Computed values

With an independent-particle absorption spectrum (r2SCAN+rVV10, shifted to HSE06's gap), we obtain for monoclinic HfSe<sub>2</sub>S (space group #11) (gap: HSE06, wavelength: 589, thickness: 500) a theoretical height of the onset of absorption above the band gap of 0.51 eV, a refractive index at 589 nm of 3.50 and a birefringence at 589 nm of 1.381.
With an independent-particle absorption spectrum (r2SCAN+rVV10, shifted to HSE06's gap), we obtain for orthorhombic PbO<sub>2</sub>H<sub>2</sub> (space group #33) (gap: HSE06, wavelength: 589, thickness: 500) a theoretical height of the onset of absorption above the band gap of 0.03 eV, a spread of the onset of absorption between polarisations of 0.08 eV, an absorption coefficient at 589 nm of 0.00 per μm, a limiting solar efficiency of a film 500 nm thick of 0.0 %, a refractive index at 589 nm of 2.04 and a birefringence at 589 nm of 0.025. When PbO2H2 (orthorhombic, Pca21) is measured, the refractive index is 2.229 (at 589 nm).
With an independent-particle absorption spectrum (r2SCAN, shifted to G0W0's gap), we obtain for rock-salt BaO (gap: G0W0, wavelength: 589, thickness: 500) a theoretical height of the onset of absorption above the band gap of 0.24 eV, a refractive index at 589 nm of 1.92 and a birefringence at 589 nm of 0.000. Experiment gives BaO (Fm-3m) a refractive index of 1.9841 (cubic, single crystal, at 589 nm, 298 K).
With an independent-particle absorption spectrum (r2SCAN, shifted to HSE06's gap), we obtain for LiAg2IrF6 (space group R-3) (gap: HSE06, wavelength: 589, thickness: 500) a theoretical height of the onset of absorption above the band gap of 0.53 eV, a spread of the onset of absorption between polarisations of 0.82 eV, an absorption coefficient at 589 nm of 0.00 per μm, a limiting solar efficiency of a film 500 nm thick of 1.2 %, a refractive index at 589 nm of 1.77 and a birefringence at 589 nm of 0.009.
Calculations on scheelite-type ReNaO<sub>4</sub> (gap: G0W0, wavelength: 589, thickness: 500) with an independent-particle absorption spectrum (r2SCAN, shifted to G0W0's gap) yield a theoretical height of the onset of absorption above the band gap of 0.25 eV, a spread of the onset of absorption between polarisations of 0.02 eV, an absorption coefficient at 589 nm of 0.00 per μm, a limiting solar efficiency of a film 500 nm thick of 0.0 %, a refractive index at 589 nm of 1.88 and a birefringence at 589 nm of 0.008.
Calculations on cubic AuFeK<sub>2</sub>F<sub>6</sub> (space group #225) (gap: HSE06, wavelength: 589, thickness: 500) with an independent-particle absorption spectrum (r2SCAN+U, shifted to HSE06's gap) yield a theoretical height of the onset of absorption above the band gap of 0.48 eV, a spread of the onset of absorption between polarisations of 0.00 eV, an absorption coefficient at 589 nm of 0.00 per μm, a limiting solar efficiency of a film 500 nm thick of 2.2 %, a refractive index at 589 nm of 1.72 and a birefringence at 589 nm of 0.010.
Calculations on tetragonal ScTlCs<sub>2</sub>F<sub>6</sub> (space group #87) (gap: HSE06, wavelength: 589, thickness: 500) with an independent-particle absorption spectrum (r2SCAN, shifted to HSE06's gap) yield a theoretical height of the onset of absorption above the band gap of 0.27 eV, a spread of the onset of absorption between polarisations of 0.00 eV, an absorption coefficient at 589 nm of 0.00 per μm, a limiting solar efficiency of a film 500 nm thick of 0.0 %, a refractive index at 589 nm of 1.63 and a birefringence at 589 nm of 0.001.
Calculations on Rb2Se (space group P-62m) (gap: HSE06, wavelength: 589, thickness: 500) with an independent-particle absorption spectrum (r2SCAN+rVV10, shifted to HSE06's gap) yield a theoretical height of the onset of absorption above the band gap of 0.22 eV, a spread of the onset of absorption between polarisations of 0.23 eV, an absorption coefficient at 589 nm of 0.00 per μm, a limiting solar efficiency of a film 500 nm thick of 9.7 %, a refractive index at 589 nm of 2.02 and a birefringence at 589 nm of 0.015.
With an independent-particle absorption spectrum (r2SCAN, shifted to HSE06's gap), we obtain for BaCdAu2(CN)6 (space group P1) (gap: HSE06, wavelength: 589, thickness: 500) a theoretical height of the onset of absorption above the band gap of 1.16 eV, a spread of the onset of absorption between polarisations of 1.50 eV, an absorption coefficient at 589 nm of 0.00 per μm, a limiting solar efficiency of a film 500 nm thick of 1.2 %, a refractive index at 589 nm of 1.89 and a birefringence at 589 nm of 0.235.
Calculations on cubic MoKCs<sub>2</sub>F<sub>6</sub> (space group #225) (gap: HSE06, wavelength: 589, thickness: 500) with an independent-particle absorption spectrum (r2SCAN, shifted to HSE06's gap) yield a theoretical height of the onset of absorption above the band gap of 0.11 eV, a spread of the onset of absorption between polarisations of 0.01 eV, an absorption coefficient at 589 nm of 0.00 per μm, a limiting solar efficiency of a film 500 nm thick of 0.0 %, a refractive index at 589 nm of 1.54 and a birefringence at 589 nm of 0.000.
With an independent-particle absorption spectrum (r2SCAN+rVV10, shifted to HSE06's gap), we obtain for orthorhombic TiCs<sub>2</sub>S<sub>3</sub> (space group #63) (gap: HSE06, wavelength: 589, thickness: 500) a theoretical height of the onset of absorption above the band gap of 0.00 eV, a spread of the onset of absorption between polarisations of 0.98 eV, an absorption coefficient at 589 nm of 0.00 per μm, a limiting solar efficiency of a film 500 nm thick of 17.8 %, a refractive index at 589 nm of 2.56 and a birefringence at 589 nm of 0.783.
With an independent-particle absorption spectrum (r2SCAN, shifted to G0W0's gap), we obtain for LiBO2 (space group I-42d) (gap: G0W0, wavelength: 589, thickness: 500) a theoretical height of the onset of absorption above the band gap of 1.09 eV, a spread of the onset of absorption between polarisations of 0.15 eV, an absorption coefficient at 589 nm of 0.00 per μm, a limiting solar efficiency of a film 500 nm thick of 0.0 %, a refractive index at 589 nm of 1.61 and a birefringence at 589 nm of 0.008.
With an independent-particle absorption spectrum (r2SCAN, shifted to HSE06's gap), we obtain for Li2PO2N (space group Cmc21) (gap: HSE06, wavelength: 589, thickness: 500) a theoretical height of the onset of absorption above the band gap of 0.74 eV, a spread of the onset of absorption between polarisations of 0.27 eV, an absorption coefficient at 589 nm of 0.00 per μm, a limiting solar efficiency of a film 500 nm thick of 0.0 % and a Abbe number of 70.6.
With an independent-particle absorption spectrum (r2SCAN, shifted to HSE06's gap), we obtain for Sr2PI2 (space group C2/m) (gap: HSE06, wavelength: 589, thickness: 500) a theoretical height of the onset of absorption above the band gap of 0.04 eV, a refractive index at 589 nm of 2.24 and a birefringence at 589 nm of 0.317.
With an independent-particle absorption spectrum (r2SCAN, shifted to G0W0's gap), we obtain for monoclinic KGeCl<sub>3</sub> (space group #11) (gap: G0W0, wavelength: 589, thickness: 500) a theoretical height of the onset of absorption above the band gap of 0.02 eV, a refractive index at 589 nm of 1.73 and a birefringence at 589 nm of 0.082.
Calculations on vacancy-ordered double perovskite PdK<sub>2</sub>Br<sub>6</sub> (gap: HSE06, wavelength: 589, thickness: 500) with an independent-particle absorption spectrum (r2SCAN+rVV10, shifted to HSE06's gap) yield a theoretical height of the onset of absorption above the band gap of 0.65 eV, a spread of the onset of absorption between polarisations of 0.00 eV, an absorption coefficient at 589 nm of 10.45 per μm, a limiting solar efficiency of a film 500 nm thick of 15.1 %, a refractive index at 589 nm of 3.13 and a birefringence at 589 nm of 0.000.
With an independent-particle absorption spectrum (r2SCAN, shifted to HSE06's gap), we obtain for triclinic Ca<sub>4</sub>NaAs<sub>3</sub> (space group #1) (gap: HSE06, wavelength: 589, thickness: 500) a theoretical height of the onset of absorption above the band gap of 0.10 eV, a refractive index at 589 nm of 3.30 and a birefringence at 589 nm of 0.144.
With an independent-particle absorption spectrum (r2SCAN, shifted to HSE06's gap), we obtain for rhombohedral Pa<sub>2</sub>O<sub>4</sub>S (space group #166) (gap: HSE06, wavelength: 589, thickness: 500) a theoretical height of the onset of absorption above the band gap of 0.19 eV, a spread of the onset of absorption between polarisations of 0.00 eV, an absorption coefficient at 589 nm of 0.00 per μm, a limiting solar efficiency of a film 500 nm thick of 10.4 %, a refractive index at 589 nm of 3.17 and a birefringence at 589 nm of 0.017.
With an independent-particle absorption spectrum (r2SCAN+rVV10, shifted to HSE06's gap), we obtain for monoclinic CsSbSe<sub>2</sub> (space group #14) (gap: HSE06, wavelength: 589, thickness: 500) a theoretical height of the onset of absorption above the band gap of 0.30 eV, a spread of the onset of absorption between polarisations of 0.22 eV, an absorption coefficient at 589 nm of 0.00 per μm, a limiting solar efficiency of a film 500 nm thick of 15.2 %, a refractive index at 589 nm of 3.06 and a birefringence at 589 nm of 0.824.
Calculations on monoclinic LuSb3F12 (space group Cm, No. 8) (gap: HSE06, wavelength: 589, thickness: 500) with an independent-particle absorption spectrum (r2SCAN+D3, shifted to HSE06's gap) yield a theoretical height of the onset of absorption above the band gap of 0.26 eV, a spread of the onset of absorption between polarisations of 0.16 eV, an absorption coefficient at 589 nm of 0.00 per μm, a limiting solar efficiency of a film 500 nm thick of 0.0 %, a refractive index at 589 nm of 1.70 and a birefringence at 589 nm of 0.066.
With an independent-particle absorption spectrum (r2SCAN, shifted to HSE06's gap), we obtain for orthorhombic KCsP<sub>3</sub> (space group #69) (gap: HSE06, wavelength: 589, thickness: 500) a theoretical height of the onset of absorption above the band gap of 0.47 eV, a spread of the onset of absorption between polarisations of 0.16 eV, an absorption coefficient at 589 nm of 17.61 per μm, a limiting solar efficiency of a film 500 nm thick of 17.8 %, a refractive index at 589 nm of 3.56 and a birefringence at 589 nm of 1.720.
Calculations on trigonal Nb<sub>2</sub>MnSr<sub>3</sub>O<sub>9</sub> (space group #150) (gap: HSE06, wavelength: 589, thickness: 500) with an independent-particle absorption spectrum (r2SCAN+U, shifted to HSE06's gap) yield a theoretical height of the onset of absorption above the band gap of 0.35 eV, a refractive index at 589 nm of 2.17 and a birefringence at 589 nm of 0.032.
Calculations on orthorhombic Y<sub>2</sub>Te<sub>3</sub> (space group #62) (gap: HSE06, wavelength: 589, thickness: 500) with an independent-particle absorption spectrum (r2SCAN+rVV10, shifted to HSE06's gap) yield a theoretical height of the onset of absorption above the band gap of 0.60 eV, a spread of the onset of absorption between polarisations of 0.16 eV, an absorption coefficient at 589 nm of 13.24 per μm, a limiting solar efficiency of a film 500 nm thick of 12.8 %, a refractive index at 589 nm of 3.51 and a birefringence at 589 nm of 0.119.
With an independent-particle absorption spectrum (r2SCAN, shifted to HSE06's gap), we obtain for monoclinic Al<sub>2</sub>Rb<sub>2</sub>H<sub>3</sub> (space group #12) (gap: HSE06, wavelength: 589, thickness: 500) a theoretical height of the onset of absorption above the band gap of 0.02 eV, a spread of the onset of absorption between polarisations of 1.00 eV, an absorption coefficient at 589 nm of 17.60 per μm, a limiting solar efficiency of a film 500 nm thick of 30.6 %, a refractive index at 589 nm of 2.87 and a birefringence at 589 nm of 1.207.